Simulation summary

r2SCAN gives the (100) surface of Zr6Pd7Sn10 [C222] (slab: large) a ΔE_CO* (r2SCAN) of -0.20 eV.

r2SCAN predicts that MnNbSb [P4/nmm] has a Young's modulus (Y) of 81 GPa.

r2SCAN+rVV10 gives GaLaSb2 [C2221] a heat of formation of -0.83 eV per atom.

HSE06 predicts that Ca7N10 [C2/m] has a computed bandgap of 0.76 eV.

r2SCAN gives the (10-14) surface of Ti5N4 [P-3m1] a specific surface energy of 1.81 J/m2.

r2SCAN+U+rVV10 predicts that ordered W0.6Mo0.4O3 [Pnma] has a crystallographic density D_x of 6.28 g/cm3 and an energy relative to competing phases of 5 meV per atom.

r2SCAN gives NiIr2Zn2GeSb [P4/nmm] a crystallographic density D_x of 10.67 g/cm3, an energy relative to competing phases of 198 meV per atom, an atomisation energy per atom of 4.17 eV per atom and an electronic density of states at the Fermi level N(E_F) of 0.30 per eV per atom.

r2SCAN+rVV10 predicts that Pt6LaCa8 [R-3] has a bulk modulus B of 61 GPa.

r2SCAN gives a (31-3)-oriented surface of Al10Sr3Si2 [C2/m] a work function of 3.76 eV.

r2SCAN predicts that Ca7TiN6 [Ibam] has an average volume per atom of 16.4 Å³ per atom.

r2SCAN predicts that Zn3SeS2 [I-4m2] has a hydrogenic donor ionization energy E_D of 31.9 meV, a hydrogenic donor radius of 25.3 angstrom and a static relative permittivity ε_r screening a point charge of 8.9.

r2SCAN+rVV10 predicts that the (110) surface of NaWS3 [P-1] has a valence band maximum below the vacuum level of 5.88 eV.

an optimally tuned hybrid (PBE-based) predicts that In5RhTe3O18 [C2] has an optimally tuned α_SR of 18.9 % and a Wannier function spread (tuning orbital) of 3.66 Å².

r2SCAN gives a (101)-oriented surface of ThLa [P4/mmm] (remark: on (101), next to La and Th) a r2SCAN energy of CH4 fragments coadsorbed on neighboring sites of -0.69 eV.

r2SCAN gives RhEuAsF [P4/nmm] a modulus of elasticity in shear of 44 GPa and a Young's modulus (Y) of 112 GPa.

PBE0 gives AuLi5O4 [C2/m] a computed min. direct gap of 4.77 eV and a crystallographic density D_x of 4.84 g/cm3.